DFT results

At the PBEsol level, the (100) face of CoIr<sub>3</sub>Ru (C2/m) (9.7 Å thick) shows a mean distance to the nearest neighbour of 2.537 Å, a distance between the film's outermost nuclei of 8.729 Å and a shortest distance between two atoms of 2.506 Å. According to r²SCAN, the (100) face of Ir<sub>2</sub>Ti<sub>2</sub>Y (I4/mmm) (4.2 Å thick) has a surface energy of 1.80 J/m². According to r²SCAN+D3(BJ), hafnium-site vanadium in Pt<sub>2</sub>SnHfSe<sub>8</sub> (P2/m) (1/4 substitution) has a lattice constant a of 6.418 Å, a lattice constant b of 3.755 Å, a lattice constant c of 11.54 Å, a mean distance from the doped site to its 6 nearest neighbours of 2.573 Å and a change in volume per atom of -2.254 %. At the HSE06 level, In<sub>2</sub>ZrHf<sub>3</sub>Mg<sub>2</sub> (Fmmm) shows a formation energy of -0.11 eV per atom.